According to rev-vdW-DF2, the reaction Ir(CH2CHCHCH2)* + O* → Ir* + CH2CHCH(CH2)O* on Ir(111) (remark: the saddle is only one stage's, and another may be higher; a much lower path may exist; DFT didn't follow the whole path) has a Ir-C distance in the transition state (breaking bond) of 2.10 Å, a C-O distance in the transition state (forming bond) of 2.03 Å, a magnitude of the transition state's imaginary frequency (rigid slab) of 265 cm-1, a net Bader charge on the adsorbate in the transition state of -0.30 e and a zero-point correction to the forward barrier of -0.05 eV.